compound  symmetry  system  functional  remark  calculated Eg [eV]  experiment
Zr2TaNb5Se12  P1, No. 1  -  r2SCAN meta-GGA  -  0.7  -
La3O4I  P4/mmm, No. 123  on the lattice of La3O4At  DD-PBE0+SOC  -  4.7  -
TaVTi4Ga2  I4/mmm, No. 139  -2% biaxial strain in the (001) plane  v2-sregTM  -  0.0  -
LiY2Ag  P4/mmm, No. 123  -  HSE06 hybrid DFT  -  0.0  -
Al4SeS5  P1, No. 1  -  HSE06 hybrid DFT  -  4.0  -
Na2TaBiO6  R3, No. 146  -  HSE06 hybrid DFT  -  2.7  -
MgF2  Pa-3  -  WC  -  7.0  MgF2 (P42/mnm): optical gap = 11.8 eV (single crystal, approximate one-photon absorption edge)
CrC  Fm-3m  -0.8% biaxial strain in the (110) plane  WC  -  0.0  -
MoIr  P4/mmm, No. 123  -  HSEsol  -  0.0  MoIr (Pmma): band gap = 0 eV (a metal, no gap)
TaMoSiC3  P3m1, No. 156  -  DFT (PBEsol)  -  0.0  -
Cd2SnO4  Pbam  +2.25% uniaxial strain along [001], other dimensions held  HSE06 hybrid DFT  -  2.0  -
MgPt2  P-62m, No. 189  -  HSE06 hybrid DFT  -  0.0  -
SnPbTi2O6  I4mm, No. 107  -  DFT (PBEsol)  -  1.1  -
As4S3O  P1, No. 1  -3% biaxial strain in the (001) plane  HSE06+D3(BJ)  -  1.2  -
SrMgAl4  Cmmm  -  HSE06 hybrid DFT  -  0.0  -
ZnAl2SnN4  I-4, No. 82  on the lattice of ZnGa2SnN4  DFT (PBEsol)  -  1.5  -
InB3P4  R3m, No. 160  at 10 GPa  HSE12  -  0.0  -
TeO2  Pmc21  -  B1WC  -  4.4  TeO2 (P41212): optical gap = 3.5 eV
Y2CrN  R-3m, No. 166  -  HSE12s  -  0.0  -
KNa2Sb  R3m  -  r2SCAN50  -  2.4  KNa2Sb (cubic, Fm-3m): band gap = 1.0 eV (p-type photocathode)
KBeAs  P-6m2, No. 187  on the lattice of KBeP  QSGW  -  2.0  -
Na4BaAs2  R-3m, No. 166  -  B3PW91  -  1.5  -
ScAl3N4  R3m, No. 160  -0.75% biaxial strain in the (0001) plane  HSEsol  -  4.1  -
HfTi5C3  P31m, No. 157  -  HSEsol  -  0.0  -
Zn7S3Te4  Imm2, No. 44  +1.5% shear strain between [001] and [100]  HSE06 hybrid DFT  -  1.5  -
AlZr  P-3m1, No. 164  -  LAK  -  0.0  AlZr (Cmcm): band gap = 0 eV (metallic, no gap)
VNiGa  I4mm  on the lattice of VRuGa  HSE03  -  0.0  -
CaSb2SnO6  R3  +2.25% shear strain between [1-100] and [0001]  HSE06 hybrid DFT  doubtful: the k-points may have missed a band edge, or a crossing of bands  4.3  -
Au3Zn2Al  Cmmm, No. 65  -  r2SCAN+SOC  -  0.0  -
MgLa2Ag  Fm-3m, No. 225  -  HSE06 hybrid DFT  -  0.0  -
CsClI6  R-3m  -  HSE06 hybrid DFT  -  1.8  -
zinc-blende CdTe  F-43m  -  HSE06 hybrid DFT  -  1.5  band gap = 1.44 eV (cubic, direct)